{"compound": "Mg2Zn2Se3Te", "space_group": "Cm", "system": "neutral Mg vacancy (site 1 of 2), 32-atom cell", "method": "DFT (LDA)", "remark": "doubtful: the moment doesn't fit the electron count, so bands are partly filled on this k-mesh", "net μ_spin per cell [μB]": 1.183, "largest local magnetic moment (spin contribution) [μB]": 0.520}
{"compound": "CdRhF6", "space_group": "R-3", "system": "neutral Cd vacancy, 32-atom cell", "method": "Hartree-Fock", "net μ_spin per cell [μB]": 6, "largest local magnetic moment (spin contribution) [μB]": 1.906}
{"compound": "SnGe7Se7Te", "space_group": "Pmm2", "system": "neutral Se vacancy (site 3 of 5), 32-atom cell", "method": "revTPSS", "net μ_spin per cell [μB]": 0.000, "largest local magnetic moment (spin contribution) [μB]": 0.000}
{"compound": "demicheleite-(I) (BiSI)", "space_group": "Pnma", "system": "neutral Bi vacancy, 24-atom cell", "method": "DFT (LDA)", "net μ_spin per cell [μB]": 0.999, "largest local magnetic moment (spin contribution) [μB]": 0.335}